Computed values

Bi3SbTe6 (R-3m), tungsten interstitial, an ordered alloy, with the pure elements as reservoirs; rev-vdW-DF2 with HSE06 band edges (remark: a lower state may be missing; not checked against measurements); formation energy with Fermi level in mid gap: 3.02 eV; most stable charge with Fermi level in mid gap: 2 e
near-interfacial V_O defect with one F atom added, a-Al2O3 on a-SiO2, 2.6 Å into the amorphous Al2O3 from interface 1; HSE06 (remark: one site in one model; includes a wider rearrangement of the stack; not checked against measurements); binding energy (positive if bound) relative to interstitial F 5.1 Å into the amorphous Al2O3 (Fermi level at the CBM of amorphous Al2O3): -0.15 eV
F-terminated amorphous HfO2 (6.7 F nm⁻²), Cl atom (bonded to Hf of the surface) of reacted HCl (split into Cl (on Hf) and H (on O)), coverage 0.84 per nm²; r2SCAN on r2SCAN+rVV10 geometries (remark: one small patch, and a learned potential made the glass; the surface is metastable, as it has a lower form; other products may be lower); Bader charge of Cl (ground state): -0.70 e; Bader charge of Cl (with the core hole, counting its charge): 0.07 e; adsorbate's gain of Bader electrons with the core hole (which overstates the charge transfer): 0.23
layered hexagonal ZnO doped with 16.7 cat% Mn, held flat, stress-free, one quasi-random Zn40Mn8O48 cell; r2SCAN+rVV10; effective coordination number of Zn: 4.4; mean bond length of Zn: 2.029 Å; effective coordination number of Mn: 4.7; mean bond length of Mn: 2.098 Å; effective coordination number of O: 4.5; mean bond length of O: 2.040 Å